First-principles data

- Cs2BaZn2S4 (space group C2/m), on the lattice of Cs2BaZn2Se4: SevenNet-0+D3(BJ) (machine-learned potential) polycrystalline shear modulus in the Voigt-Reuss-Hill approximation 9.81 GPa, polycrystalline Young's modulus (Hill) 24.56 GPa, isotropic Poisson ratio (VRH) 0.252, longitudinal acoustic velocity (polycrystalline average) 2.799 km s⁻¹, speed of sound (shear waves, polycrystal) 1.612 km s⁻¹, θD^el 167.2 K
- Sr5Pd (space group P4/mmm): SevenNet-0 (machine-learned potential) polycrystalline shear modulus in the Voigt-Reuss-Hill approximation 6.68 GPa, polycrystalline Young's modulus (Hill) 17.62 GPa, C11 36.91 GPa, C12 4.76 GPa, C13 9.24 GPa, C33 26.32 GPa
- Co3Al2Se6 (space group R3): MACE-MPA-0 (machine-learned potential) polycrystalline shear modulus in the Voigt-Reuss-Hill approximation 17.85 GPa, polycrystalline Young's modulus (Hill) 47.44 GPa, C11 71.66 GPa, C12 35.69 GPa, C13 27.34 GPa, C33 93.41 GPa
- Pb4SSe3 (space group Cmmm): PET-OMAD-S (machine-learned potential) polycrystalline shear modulus in the Voigt-Reuss-Hill approximation 22.91 GPa, polycrystalline Young's modulus (Hill) 59.40 GPa, isotropic Poisson ratio (VRH) 0.296, longitudinal acoustic velocity (polycrystalline average) 3.105 km s⁻¹, speed of sound (shear waves, polycrystal) 1.671 km s⁻¹, θD^el 183.4 K
- Pd6HfGe4 (space group P-6m2), fixed Ni6HfGe4 cell: PET-OMat-S (machine-learned potential) polycrystalline shear modulus in the Voigt-Reuss-Hill approximation 75.05 GPa, polycrystalline Young's modulus (Hill) 211.2 GPa, C11 471.3 GPa, C12 356.0 GPa, C13 336.7 GPa, C33 433.0 GPa
- Sr2CN2H2 (space group P-3m1): PET-MAD-S 1.6 (machine-learned potential) polycrystalline shear modulus in the Voigt-Reuss-Hill approximation 19.16 GPa, polycrystalline Young's modulus (Hill) 50.69 GPa, C11 80.58 GPa, C12 23.57 GPa, C13 30.53 GPa, C33 104.4 GPa
- NiGaO3 (space group P63/mmc): MACE-MPA-0 (machine-learned potential) polycrystalline shear modulus in the Voigt-Reuss-Hill approximation 41.00 GPa, polycrystalline Young's modulus (Hill) 113.5 GPa, C11 224.7 GPa, C12 169.3 GPa, C13 111.5 GPa, C33 241.5 GPa
- Cd2Sn3S3Se2 (space group R-3m): MACE-MPA-0 (machine-learned potential) polycrystalline shear modulus in the Voigt-Reuss-Hill approximation 18.57 GPa, polycrystalline Young's modulus (Hill) 50.32 GPa, C11 78.63 GPa, C12 45.31 GPa, C13 48.25 GPa, C33 81.04 GPa
- Pb4CdS5 (space group R-3m): PET-MAD-S 1.6 (machine-learned potential) polycrystalline shear modulus in the Voigt-Reuss-Hill approximation 22.83 GPa, polycrystalline Young's modulus (Hill) 60.75 GPa, C11 83.38 GPa, C12 47.35 GPa, C13 47.37 GPa, C33 87.55 GPa
- FeSn4 (space group P4/mcc): PET-OMat-S (machine-learned potential) (remark: doubtful: it relaxed to a cell whose proportions differ from the given one's by over 8%) polycrystalline shear modulus in the Voigt-Reuss-Hill approximation 20.01 GPa, polycrystalline Young's modulus (Hill) 53.43 GPa, C11 78.46 GPa, C12 30.27 GPa, C13 48.33 GPa, C33 80.78 GPa
- BaC2 (space group C2/c): DFT-PBEsol polycrystalline shear modulus in the Voigt-Reuss-Hill approximation 8.46 GPa, polycrystalline Young's modulus (Hill) 23.85 GPa, isotropic Poisson ratio (VRH) 0.410, longitudinal acoustic velocity (polycrystalline average) 3.738 km s⁻¹, speed of sound (shear waves, polycrystal) 1.461 km s⁻¹
- Rb3TcH6 (space group Fm-3m): DFT-PBEsol polycrystalline shear modulus in the Voigt-Reuss-Hill approximation 13.97 GPa, polycrystalline Young's modulus (Hill) 34.95 GPa, C11 50.23 GPa, C12 9.96 GPa, C44 10.90 GPa, isotropic Poisson ratio (VRH) 0.251
- Ag7Al (space group Pmmm): GFN1-xTB (tight binding) (remark: doubtful: it relaxed to a cell whose proportions differ from the given one's by over 8%) polycrystalline shear modulus in the Voigt-Reuss-Hill approximation 21.02 GPa, polycrystalline Young's modulus (Hill) 58.98 GPa, isotropic Poisson ratio (VRH) 0.403, longitudinal acoustic velocity (polycrystalline average) 3.842 km s⁻¹, speed of sound (shear waves, polycrystal) 1.547 km s⁻¹, θD^el 197.3 K
- Cu2HgGeSe3Te (space group Amm2): PET-MAD-S 1.6 (machine-learned potential) polycrystalline shear modulus in the Voigt-Reuss-Hill approximation 21.63 GPa, polycrystalline Young's modulus (Hill) 57.51 GPa, Γ-point frequency of the computational cell's topmost phonon branch 253.5 cm⁻¹, relative energy E_rel (reference: Cm ordering) 5.436 meV atom⁻¹, isotropic Poisson ratio (VRH) 0.329, longitudinal acoustic velocity (polycrystalline average) 3.629 km s⁻¹
- K6O2ClBr (space group Cmmm): MACE-MPA-0 (machine-learned potential) polycrystalline shear modulus in the Voigt-Reuss-Hill approximation 10.21 GPa, polycrystalline Young's modulus (Hill) 26.40 GPa, isotropic Poisson ratio (VRH) 0.293, longitudinal acoustic velocity (polycrystalline average) 3.956 km s⁻¹, speed of sound (shear waves, polycrystal) 2.141 km s⁻¹, θD^el 232.9 K
- MnCoNi4 (space group Pmmm): MACE-MPA-0 (machine-learned potential) polycrystalline shear modulus in the Voigt-Reuss-Hill approximation 88.52 GPa, polycrystalline Young's modulus (Hill) 226.8 GPa, isotropic Poisson ratio (VRH) 0.281, longitudinal acoustic velocity (polycrystalline average) 5.824 km s⁻¹, speed of sound (shear waves, polycrystal) 3.215 km s⁻¹, θD^el 475.8 K
- TiRuPd2Si5 (space group P3m1): PET-OMat-S (machine-learned potential) polycrystalline shear modulus in the Voigt-Reuss-Hill approximation 31.73 GPa, polycrystalline Young's modulus (Hill) 88.80 GPa, C11 190.6 GPa, C12 118.0 GPa, C13 130.1 GPa, C33 183.5 GPa
- RhGa2Al6 (space group P-62m): PET-OMat-S (machine-learned potential) polycrystalline shear modulus in the Voigt-Reuss-Hill approximation 30.58 GPa, polycrystalline Young's modulus (Hill) 81.78 GPa, C11 145.3 GPa, C12 54.27 GPa, C13 68.94 GPa, C33 91.87 GPa
- In2Al2B3N7 (space group Imm2): SevenNet-0 (machine-learned potential) polycrystalline shear modulus in the Voigt-Reuss-Hill approximation 103.3 GPa, polycrystalline Young's modulus (Hill) 268.9 GPa, isotropic Poisson ratio (VRH) 0.302, longitudinal acoustic velocity (polycrystalline average) 8.436 km s⁻¹, speed of sound (shear waves, polycrystal) 4.496 km s⁻¹, θD^el 703.4 K
- Pd8Ge2Bi (space group C2/m): SevenNet-0 (machine-learned potential) polycrystalline shear modulus in the Voigt-Reuss-Hill approximation 19.26 GPa, polycrystalline Young's modulus (Hill) 54.28 GPa, isotropic Poisson ratio (VRH) 0.409, longitudinal acoustic velocity (polycrystalline average) 3.385 km s⁻¹, speed of sound (shear waves, polycrystal) 1.325 km s⁻¹, θD^el 175.3 K
- double perovskite Ba2MnMoO6 (space group Fm-3m): DFT-PBEsol (remark: doubtful) polycrystalline shear modulus in the Voigt-Reuss-Hill approximation 59.81 GPa, polycrystalline Young's modulus (Hill) 151.9 GPa, C11 148.9 GPa, C12 90.58 GPa, C44 96.40 GPa, isotropic Poisson ratio (VRH) 0.270
- Rh4CoNiZn6 (space group I4/mmm): MACE-MPA-0 (machine-learned potential) polycrystalline shear modulus in the Voigt-Reuss-Hill approximation 66.09 GPa, polycrystalline Young's modulus (Hill) 173.2 GPa, C11 266.1 GPa, C12 58.95 GPa, C13 128.6 GPa, C33 205.9 GPa
- HfZrOsCo (space group F-43m): MACE-MPA-0 (machine-learned potential) polycrystalline shear modulus in the Voigt-Reuss-Hill approximation 69.20 GPa, polycrystalline Young's modulus (Hill) 184.1 GPa, C11 271.3 GPa, C12 134.8 GPa, C44 69.85 GPa, isotropic Poisson ratio (VRH) 0.330
- NiAs-type CrS (space group P63/mmc), on the lattice of TiS: SevenNet-0 (machine-learned potential) polycrystalline shear modulus in the Voigt-Reuss-Hill approximation 16.05 GPa, polycrystalline Young's modulus (Hill) 26.74 GPa, C11 27.92 GPa, C12 -22.79 GPa, C13 1.88 GPa, C33 79.44 GPa